First-principles data

- orthorhombic W2ReO9 (space group No. 65): GGA-PBE density of states within about 0.4 eV of the Fermi energy 0.142 states/eV per atom
- 1T-ZrSe2: GFN1-xTB (tight binding) (remark: doubtful: it relaxed to a cell whose proportions differ from the given one's by over 8%) ΔE relative to P42/nmc -12.31 meV per atom
- trigonal Hf4Ru2BN (space group No. 164): MACE-MPA-0 (machine-learned potential) ΔEf -0.67 eV per atom
- orthorhombic In2AlSb2As (space group No. 44): PET-MAD-S 1.6 (machine-learned potential) cell volume per atom 30.6 Å³/atom
- tetragonal LaZnPO (space group No. 129): GGA-PBE cell volume per atom 18.3 Å³/atom
- Li2MgGeO4 (space group C2/m): SevenNet-l3i5 (machine-learned potential) cell volume per atom 9.2 Å³/atom
- Sc2InGaO6 (space group R3): MACE-MPA-0 (machine-learned potential) c44 66.60 GPa, Voigt-Reuss-Hill Poisson ratio ν_VRH 0.309, polycrystalline longitudinal sound velocity 7.006 km s⁻¹, polycrystalline shear wave velocity 3.684 km s⁻¹, Debye temperature from elastic constants 539.1 K
- cubic NbW (space group No. 221): GGA-PBEsol cell volume per atom 16.5 Å³/atom
- HfZr3Se8 (space group P-43m): r²SCAN me* 0.40 m_e
- tetragonal CsWN2F (space group No. 123): PET-MAD-S 1.6 (machine-learned potential) c44 92.42 GPa, Voigt-Reuss-Hill Poisson ratio ν_VRH 0.186, polycrystalline longitudinal sound velocity 5.908 km s⁻¹, polycrystalline shear wave velocity 3.670 km s⁻¹, Debye temperature from elastic constants 495.5 K
- monoclinic HfSi2N4 (space group No. 9), at 2 GPa: SevenNet-0+D3(BJ) (machine-learned potential) cell volume per atom 10.6 Å³/atom
- cubic BaSnO3 (space group No. 221): GGA-PBE compression modulus 134 GPa [measured: bulk modulus = 146 GPa (cubic, ceramic)]
- trigonal MgZnSe2 (space group No. 156): SevenNet-l3i5 (machine-learned potential) Hill-averaged shear modulus GH 17.47 GPa, E_VRH 46.79 GPa, c11 71.63 GPa, c12 38.32 GPa, c13 31.99 GPa, c33 90.28 GPa
- cubic Pb2NbZrO6 (space group No. 225): r²SCAN volumetric mass density 8.307 g/cm³, average nearest-neighbor distance 2.199 Å, unit-cell parameter a 8.220 Å, Nb-site bond length averaged over the 6 nearest neighbours 2.012 Å
- monoclinic SnGe4SeTe4 (space group No. 8): GGA-PBEsol theoretical electronic band gap 0.30 eV
- SnZnO2 (space group P3m1): r²SCAN direction-averaged hole mass mh (harmonic mean) 0.805 m_e
- tetragonal CrMn3Zn4 (space group No. 123): GGA-PBE (remark: not the ground state; doubtful) density of states within about 0.2 eV of the Fermi energy 0.469 states/eV per atom, spin polarization around the Fermi energy -27.63 %
- orthorhombic Co2Ni5 (space group No. 71): LDA (VWN) net magnetization 0.89 Bohr magnetons per atom
- monoclinic Na3V2SbO6 (space group No. 12): PBE+U net magnetization 0.00 Bohr magnetons per atom
- MnCoPt6 (space group P4mm): GGA-PBEsol density of states within about 0.4 eV of the Fermi energy 1.119 states/eV per atom, max. atomic spin moment ms 3.646 μ_B
- MoVS4, freestanding sheet, +0.8% in-plane uniaxial strain perpendicular to the shortest lattice vector: GGA-PBEsol unit-cell parameter a 3.131 Å, lattice constant b 5.489 Å, average nearest-neighbor distance 2.347 Å, out-of-plane distance between the outermost atoms 3.044 Å, shortest bond length from Mo to its first coordination sphere 2.384 Å, longest center-to-vertex distance in the Mo coordination polyhedron 2.385 Å
- chalcopyrite CdSiAs2 (space group I-42d): AM05 me* 0.05 m_e
- orthorhombic CsFeNiF5 (space group No. 74): r²SCAN net magnetization 0.25 Bohr magnetons per atom
- tetragonal PbTiO3: LDA ΔEf -2.59 eV per atom [measured: formation enthalpy = -1145.2 kJ/mol (tetragonal, 298 K)]